r2SCAN+rVV10 run on bare Pt(111) surface, MoO2Cl2 adsorbed, A = 1.07 nm² per cell (remark: its electronic state is in doubt; the adsorbed molecule has a nearly broken bond) finished: shortest distance from the molecule's Mo to the surface's Pt = 2.48 Å, shortest distance from the molecule's Cl to the surface's Pt = 2.33 Å, shortest distance from the molecule's O to the surface's Pt = 2.10 Å, elongation of the molecule's most stretched Mo-Cl bond on adsorption = 22 %, net Bader charge of the adsorbed molecule = -0.21 e